According to r²SCAN+U, Rh2O3(II)-type ferric oxide [Pbcn] has a net spin moment of 0.00 μB/atom. Experimentally, Fe2O3 (γ, Fd-3m) has a saturation moment per atom of 0.48 μB (per Fe8/3O4 formula unit). According to r²SCAN, Ti3AsN2 [P63/mmc] has a net spin moment of 0.00 μB/atom. At the r²SCAN+rVV10 level, rhombohedral molybdenum disulfide shows a net spin moment of 0.00 μB/atom. According to r²SCAN+rVV10, ruarsite (RuAsS) has a net spin moment of 0.00 μB/atom. According to HSE, Ti3W2O12 (titanium tungsten oxide) [Pbcn] has a net spin moment of 0.00 μB/atom. According to r²SCAN, Mg2ZnO3 (magnesium zinc oxide) [Immm] has a net spin moment of 0.00 μB/atom. At the r²SCAN level, Ta3Co5B2 (tantalum cobalt boride) [P4/mbm] shows a net spin moment of 0.00 μB/atom. At the r²SCAN level, the Ba-Al-Pb compound Ba5Al5Pb [P-6m2] shows a net spin moment of 0.00 μB/atom. According to r²SCAN, K3LaTe2O9 [P6_3/mmc] has a net spin moment of 0.00 μB/atom. According to r²SCANh, beta-PtO2 [Pnnm] has a net spin moment of 0.00 μB/atom. At the vdW-DF3-opt2 level, ZrSiTe4 [Cmc2_1] shows a net spin moment of 0.00 μB/atom. According to r²SCAN+D4, AsF5 (arsenic pentafluoride) [P6_3/mmc] has a net spin moment of 0.00 μB/atom.